{"compound": "monoclinic BaSnS₂", "space_group": "P2₁/m, #11", "method": "DFT (PBEsol)", "remark": "doubtful", "mean electronic relative permittivity": 9.300, "mean lattice thermal conductivity at 300 K [W/(m K)]": 1.038, "mean lattice thermal conductivity at 300 K with a single isotope of each element [W/(m K)]": 1.041, "long-wavelength refractive index (mean over directions)": 3.050}
{"compound": "BaSrY4O8", "space_group": "F-43m", "method": "GAM", "mean electronic relative permittivity": 3.731, "long-wavelength refractive index (mean over directions)": 1.932, "birefringence (extraordinary less ordinary index)": 0.000}
{"compound": "orthorhombic barium pyroarsenate", "space_group": "Imma, #74", "method": "r2SCAN+D3(BJ)", "remark": "doubtful", "mean electronic relative permittivity": 4.645, "long-wavelength refractive index (mean over directions)": 2.155}
{"compound": "rhombohedral lead hafnium oxide", "space_group": "R-3, #148", "method": "DFT (r2SCAN)", "mean electronic relative permittivity": 4.362, "long-wavelength refractive index (mean over directions)": 2.089, "birefringence (extraordinary less ordinary index)": -0.122}
{"compound": "MgSiF6", "space_group": "R-3", "method": "HLE16", "mean electronic relative permittivity": 1.724, "long-wavelength refractive index (mean over directions)": 1.313, "birefringence (extraordinary less ordinary index)": 0.002}
{"compound": "orthorhombic KRbZnSnTe₄", "space_group": "I222, #23", "method": "r2SCAN+D3(BJ)-ATM", "remark": "doubtful", "mean electronic relative permittivity": 6.882, "long-wavelength refractive index (mean over directions)": 2.623}
{"compound": "monoclinic CdHgC₄N₄Se₂S₂", "space_group": "C2, #5", "method": "DFT (PBEsol)", "mean electronic relative permittivity": 3.546, "long-wavelength refractive index (mean over directions)": 1.883}
{"compound": "LiKSSe4", "space_group": "I-4", "method": "DFT (r2SCAN)", "remark": "doubtful", "mean electronic relative permittivity": 5.566, "long-wavelength refractive index (mean over directions)": 2.359}
{"compound": "MgInGaHfO6", "space_group": "R3", "method": "DFT (r2SCAN)", "mean electronic relative permittivity": 4.021, "long-wavelength refractive index (mean over directions)": 2.005, "birefringence (extraordinary less ordinary index)": -0.047}
{"compound": "monoclinic BaSiP₂O₈", "space_group": "C2/m, #12", "system": "-3% [010] uniaxial strain, lateral dimensions fixed", "method": "AK13", "mean electronic relative permittivity": 2.629, "long-wavelength refractive index (mean over directions)": 1.621}
{"compound": "monoclinic BaSr₂Pb₃Se₆", "space_group": "C2/m, #12", "method": "DFT (PBEsol)", "mean electronic relative permittivity": 8.644, "long-wavelength refractive index (mean over directions)": 2.940}
{"compound": "monoclinic BaSnPbO₃", "space_group": "Cc, #9", "method": "DFT (PBEsol)", "mean electronic relative permittivity": 5.954, "long-wavelength refractive index (mean over directions)": 2.440}
{"compound": "hexagonal BaSr₅O₆", "space_group": "P-62m, #189", "method": "DFT (PBEsol)", "mean electronic relative permittivity": 4.127, "long-wavelength refractive index (mean over directions)": 2.031, "birefringence (extraordinary less ordinary index)": 0.049}
{"compound": "cubic Fr₂TlInCl₆", "space_group": "Fm-3m, #225", "method": "AK13", "mean electronic relative permittivity": 2.739, "long-wavelength refractive index (mean over directions)": 1.655, "birefringence (extraordinary less ordinary index)": 0.000}
{"compound": "trigonal RbGeSbBr₆", "space_group": "P312, #149", "system": "ε_[0001] = +1%, uniaxial", "method": "r2SCAN+D3(BJ)-ATM", "mean electronic relative permittivity": 3.780, "long-wavelength refractive index (mean over directions)": 1.944, "birefringence (extraordinary less ordinary index)": -0.303}
{"compound": "Rb2KNa3F6", "space_group": "C2", "method": "DFT (r2SCAN)", "mean electronic relative permittivity": 1.921, "long-wavelength refractive index (mean over directions)": 1.386}
{"compound": "tetragonal NaLiCdTiO₄", "space_group": "I-4, #82", "system": "biaxially strained by +3% in the (001) plane", "method": "r2SCAN+D3(BJ)", "mean electronic relative permittivity": 3.402, "long-wavelength refractive index (mean over directions)": 1.844, "birefringence (extraordinary less ordinary index)": 0.024}
{"compound": "triclinic TaV₃O₁₀", "space_group": "P1, #1", "method": "DFT (PBEsol)", "mean electronic relative permittivity": 7.568, "long-wavelength refractive index (mean over directions)": 2.751}
{"compound": "Ca2AlNbO6", "space_group": "Fm-3m", "method": "DFT (PBEsol)", "mean electronic relative permittivity": 4.677, "long-wavelength refractive index (mean over directions)": 2.163, "birefringence (extraordinary less ordinary index)": 0.000}
{"compound": "monoclinic ScInAu₂O₆", "space_group": "P2/m, #10", "method": "DFT (PBEsol)", "remark": "doubtful", "mean electronic relative permittivity": 7.305, "long-wavelength refractive index (mean over directions)": 2.703}
{"compound": "triclinic Ag₂GaBSSe₃", "space_group": "P1, #1", "system": "biaxially strained by +2% in the (001) plane", "method": "DFT (PBEsol)", "remark": "doubtful", "mean electronic relative permittivity": 9.174, "long-wavelength refractive index (mean over directions)": 3.029}
{"compound": "cubic Na₈SeS₃", "space_group": "Pm-3m, #221", "method": "DFT (PBEsol)", "mean electronic relative permittivity": 3.659, "mean lattice thermal conductivity at 300 K [W/(m K)]": 3.473, "mean lattice thermal conductivity at 300 K with a single isotope of each element [W/(m K)]": 3.491, "long-wavelength refractive index (mean over directions)": 1.913, "birefringence (extraordinary less ordinary index)": 0.000}
{"compound": "tetragonal MgLiAgTiSe₄", "space_group": "I-4, #82", "method": "DFT (r2SCAN)", "mean electronic relative permittivity": 6.153, "long-wavelength refractive index (mean over directions)": 2.481}
{"compound": "rhombohedral strontium hexafluorogermanate", "space_group": "R-3, #148", "method": "DFT (LDA)", "mean electronic relative permittivity": 1.960, "long-wavelength refractive index (mean over directions)": 1.400, "birefringence (extraordinary less ordinary index)": 0.005}
{"compound": "tetragonal Na₂CdSnS₄", "space_group": "I-4, #82", "system": "+1.12% shear, axes [110] and [001]", "method": "r2SCAN+D3(BJ)", "mean electronic relative permittivity": 4.151, "long-wavelength refractive index (mean over directions)": 2.037}
{"compound": "cubic CuGaC₄N₄", "space_group": "P-43m, #215", "method": "DFT (r2SCAN)", "mean electronic relative permittivity": 2.784, "long-wavelength refractive index (mean over directions)": 1.669, "birefringence (extraordinary less ordinary index)": 0.000}
{"compound": "CsRbLi2I4", "space_group": "Imm2", "method": "r2SCAN+D3(BJ)-ATM", "mean electronic relative permittivity": 2.920, "long-wavelength refractive index (mean over directions)": 1.709}
{"compound": "monoclinic InAlGaP₃", "space_group": "Cc, #9", "method": "DFT (PBEsol)", "mean electronic relative permittivity": 9.964, "long-wavelength refractive index (mean over directions)": 3.156}
{"compound": "tetragonal YLuVAsO₈", "space_group": "I-4m2, #119", "method": "DFT (PBEsol)", "mean electronic relative permittivity": 4.036, "long-wavelength refractive index (mean over directions)": 2.009, "birefringence (extraordinary less ordinary index)": 0.186}
{"compound": "orthorhombic BaSrO₄", "space_group": "Pmmm, #47", "system": "superlattice with a 1 + 1 repeat", "method": "DFT (LDA)", "mean electronic relative permittivity": 3.479, "long-wavelength refractive index (mean over directions)": 1.865}
{"compound": "cubic strontium yttrate", "space_group": "Fd-3m, #227", "method": "GAM", "mean electronic relative permittivity": 3.643, "long-wavelength refractive index (mean over directions)": 1.909, "birefringence (extraordinary less ordinary index)": 0.000}
{"compound": "monoclinic MgCd₂ZnSe₄", "space_group": "Pm, #6", "system": "under 2 GPa", "method": "DFT (PBEsol)", "remark": "doubtful", "mean electronic relative permittivity": 6.624, "long-wavelength refractive index (mean over directions)": 2.574}